| formula | space group | theory | remark | formation energy [eV/atom] | expt. |
|---|---|---|---|---|---|
| RbKSeS | No. 156 | PET-MAD-S 1.6 (machine-learned potential) | - | -1.12 | - |
| KO$_4$Cl | No. 121 | MS2 | - | -0.68 | KO4Cl (Pnma): formation enthalpy -432.8 kJ/mol (298.15 K) |
| Ga$_3$AlBAs$_5$ | No. 160 | PET-MAD-S 1.6 (machine-learned potential) | - | -0.28 | - |
| Ca$_5$Se$_4$Te | No. 71 | DFT-PBEsol | - | -1.96 | - |
| MgAl$_2$Se$_4$ | No. 111 | DFT-r2SCAN | - | -1.15 | - |
| NiAl | No. 12 | RPA@r2SCAN | - | -0.53 | NiAl (CsCl type, Pm-3m): formation enthalpy -28.3 kcal/mol (298 K) |
| SiSSe | No. 9 | DFT-r2SCAN | - | -0.63 | - |
| Li$_5$Zn$_4$ | No. 164 | AM05 | doubtful: it includes the strain energy of another functional's geometry | -0.14 | - |